## Si(100)-(2×1) with one OH and one H on each dimer, all OH on the same side of the dimer row, etch step (*Si)2(*SiH)Si(OH) + HF(g) → (*Si)2SiF(OH) + *SiH2 (HF breaking the Si-Si dimer bond), A = 1.18 nm² per surface cell
r2SCAN+rVV10 results
remark: not checked against measurements
E_ads before reaction (negative = bound): -0.73 eV
product energy with respect to the separated reactants: -1.52 eV

## α-cristobalite SiO2(101) with 4.9 single silanols per nm², etch step (*O)3Si(NH2) + HF(g) → (*O)2SiF(NH2) + *OH (HF breaking the Si-O back bond), 1.63 nm² cell
RPBE//r2SCAN+rVV10 results
remark: not checked against measurements
adsorption energy E_ads before reaction (negative = exothermic): -0.58 eV
energy of reaction (infinitely separated reactants to product): 0.87 eV
E(product) − E(separated reactants) at the best site found: -0.10 eV